Computed values

When the (0001) facet of TlBiSe<sub>2</sub> [R-3m] is calculated with r2SCAN+rVV10, the E<sub>surf</sub> is 0.34 J m-2.
We ran DFT (r2SCAN) on the (100) facet of Sc<sub>5</sub>Al<sub>3</sub> [C2/m] and found that its E<sub>surf</sub> is 1.43 J m-2.
We ran r2SCAN+rVV10 on the (100) facet of Al<sub>2</sub>SeS<sub>2</sub> [I4<sub>1</sub>md] and found that its E<sub>surf</sub> is 0.70 J m-2.
We ran DFT (r2SCAN) on the (0001) facet of Mg<sub>2</sub>ZnAs<sub>2</sub> [P3m1] and found that its E<sub>surf</sub> is 0.66 J m-2.
We ran r2SCAN+rVV10 on the (210) surface of Ca2SiSe4 [Pnma] and found that its E<sub>surf</sub> is 0.65 J m-2.
When the (001) facet of Sb<sub>3</sub>SiSe<sub>6</sub> [R3] is calculated with DFT (r2SCAN) (remark: perhaps lowered by a distortion), the E<sub>surf</sub> is 0.10 J m-2.
When the (001) surface of CuSi [Immm] is calculated with DFT (r2SCAN), the E<sub>surf</sub> is 0.81 J m-2.
When the (10-10) facet of GaHf<sub>3</sub>N<sub>2</sub> [P6<sub>3</sub>/mmc] is calculated with DFT (r2SCAN), the E<sub>surf</sub> is 1.71 J m-2.
When the (112) surface of AgZnGaSe3 [Cm] is calculated with DFT (r2SCAN), the E<sub>surf</sub> is 0.37 J m-2.
When the (110) facet of zinc blende AlSb is calculated with DFT (r2SCAN), the E<sub>surf</sub> is 0.65 J m-2.
We ran DFT (r2SCAN) on the (100) facet of InO [I4/mmm] and found that its E<sub>surf</sub> is 0.77 J m-2.
When the (100) facet of CuZn<sub>2</sub>AlS<sub>4</sub> [I-4] is calculated with DFT (r2SCAN), the E<sub>surf</sub> is 1.17 J m-2.
When the (20-1) facet of GaAl<sub>2</sub>Te<sub>3</sub> [C2/m] is calculated with r2SCAN+D4, the E<sub>surf</sub> is 0.10 J m-2.
We ran DFT (r2SCAN) on the (10-10) facet of Ba<sub>3</sub>MgSi<sub>8</sub> [R32] and found that its E<sub>surf</sub> is 0.60 J m-2.
We ran r2SCAN+rVV10 on the (103) surface of CsSn2Bi2 [I4/mmm] and found that its E<sub>surf</sub> is 0.31 J m-2.
We ran DFT (r2SCAN) on the (01-12) facet of Fe<sub>7</sub>Pt<sub>6</sub> [R-3m] and found that its E<sub>surf</sub> is 2.01 J m-2.